In₅GaN₄As₂ in P1
functional: r2SCAN+rVV10
density of states within about 0.4 eV of the Fermi energy: 0.064 states/eV per atom

Zr₄C₃O in Cmmm, V_O⁰, 32-atom supercell
functional: r2SCAN
density of states within about 0.4 eV of the Fermi energy: 0.245 states/eV per atom

Zr2GaN in P63/mmc, Pb substituting for Zr, 1 in 16
functional: TM
density of states within about 0.4 eV of the Fermi energy: 0.401 states/eV per atom

La₂Ru₅Si₄ in Fmmm
functional: r2SCAN
density of states within about 0.4 eV of the Fermi energy: 0.314 states/eV per atom

PtTeSe₄ in C2/m, As_Se (2-fold site), 1 out of 24
functional: HSE06+D3(BJ)
density of states within about 0.4 eV of the Fermi energy: 0.237 states/eV per atom

vanadium aluminium carbide MAX phase, W_V, 1 out of 16
functional: r2SCAN+SOC
density of states within about 0.4 eV of the Fermi energy: 0.525 states/eV per atom

Zr₈ZnN₄ in P1̄
functional: r2SCAN+SOC
density of states within about 0.4 eV of the Fermi energy: 0.540 states/eV per atom

SrAuIn2Ge in I4mm, Na substituting for Sr, 1 in 5
functional: r2SCAN
density of states within about 0.4 eV of the Fermi energy: 0.252 states/eV per atom

TaW3GeSi7 in P4mm, Nb substituting for W (next to 10 Si), 16.7% Nb
functional: BEEF-vdW
density of states within about 0.4 eV of the Fermi energy: 0.236 states/eV per atom

CaCu₂AlS₄ in I4̄2m, Ga_Al, 1 out of 4
functional: AM05
density of states within about 0.4 eV of the Fermi energy: 0.361 states/eV per atom

Ba₃SnN in Pm3̄m
functional: r2SCAN+D3(BJ)
density of states within about 0.4 eV of the Fermi energy: 1.168 states/eV per atom

V₆PdAl in Pm3̄, Vac_Pd⁰, 32-atom supercell
functional: LDA
density of states within about 0.4 eV of the Fermi energy: 1.389 states/eV per atom

chromium disulfide in Pa3̄
functional: r2SCAN
density of states within about 0.4 eV of the Fermi energy: 0.163 states/eV per atom
spin polarisation in the vicinity of the Fermi level: 35.68 %
largest single-site spin moment (m_max): 2.809 Bohr magnetons

Ta3B2 in P4/mbm, F substituting for B, 1 in 12
functional: HSEsol
density of states within about 0.4 eV of the Fermi energy: 0.229 states/eV per atom

LaPdZn₂Si in Imm2
functional: HSE06
density of states within about 0.4 eV of the Fermi energy: 0.389 states/eV per atom

Ta₂WGe₃Si₃ in C2, Hf_Ta, 1 out of 6
functional: HSE06
density of states within about 0.4 eV of the Fermi energy: 0.224 states/eV per atom